| formula | case | theory | remark | initial-state contribution to the Zn 1s binding energy shift from the average over Zn atoms in the defect-free film [eV] | initial-state chemical shift of the Zn 1s XPS binding energy from the same atom's defect-free value [eV] |
|---|---|---|---|---|---|
| amorphous form of InGaZnO4 | Zn atom (bonded to 4 O; to 5 O without the defect; 2.20 Å from the defect) at an O vacancy (charge 0; the missing O was bonded to 1 Ga and 2 Zn; nearest metals Ga at 1.5 Å, Zn at 1.5 Å, Zn at 2.2 Å, Ga at 3.2 Å and Ga at 3.6 Å) | DFT-r2SCAN | not checked against measurements; a learned potential made the glass; with the core hole its sign may differ | -0.06 | 0.54 |